{"formula": "TiO2", "sg": "Pmmn", "experiment": "TiO2 (anatase, I41/amd): band gap = 3.2 eV (bulk value)", "xc": "RS-DDH", "calculated Eg [eV]": 4.9}
{"formula": "La4Ti3O12", "sg": "R-3", "case": "biaxially strained by +1.5% in the (0001) plane", "xc": "DFT-r2SCAN", "remark": "without LO-TO splitting", "top zone-centre optical mode [1/cm]": 731}